Simulation summary

We ran HSEsol on the (100) surface of Ag3Zn4Al4 (P-1) (14.1 Å film) and found that its WF is 4.4 eV.